crystal  theory  remark  segregation energy from the energetically most favorable site in bulk molybdenum (negative if exothermic) [eV]
Ti diffusion along the Σ17 (530)[001] symmetric tilt grain boundary in bcc Mo  DFT-r2SCAN  this method missed its lab check  0.09